HfSnS2Te2 (P-3m1), biaxially strained by +2% in the (0001) plane / LDA (VWN) / computed band gap Eg 0.00 eV
TaMnSe5 (P2_1/m), uniaxial [010] strain of -0.75% / rVV10 (remark: not the ground state) / computed band gap Eg 0.00 eV
Co2Pt2Ni3 (C2/m), +2.4% strain along [010], no Poisson relaxation / HSE03 / computed band gap Eg 0.00 eV
InSb (P6_3/mmc), at the lattice parameters of InAs / HSE12s / computed band gap Eg 0.00 eV [experiment: unstrained InSb (zincblende, F-43m): band gap = 0.17 eV (300 K)]
W2SSe3 (C2/m) / HSE06+D3(BJ) / computed band gap Eg 1.44 eV
BeMnO2 (I-42d), on the lattice of BeCdO2 / DFT (PBEsol) / computed band gap Eg 0.63 eV
PtZr3S6Se2 (R-3m) / HSE06 hybrid DFT / computed band gap Eg 1.03 eV
Ba2In (P-62m) / LDA (VWN) / computed band gap Eg 0.00 eV
cubic CaSiO3 perovskite (Pm-3m) / HSE06 hybrid DFT / computed band gap Eg 5.90 eV
V2Os (P-3m1) / HSE06 hybrid DFT / computed band gap Eg 0.00 eV
Se (C222_1), uniaxial [010] strain of -2% / HSE06+D3(BJ) / computed band gap Eg 1.63 eV [experiment: unstrained Se (hexagonal, P3121): band gap = 1.79 eV (polycrystal, 298 K, indirect, from fit to absorption edge, photovoltaic absorption edge)]
NiAs-type IrSn / HSEsol / computed band gap Eg 0.00 eV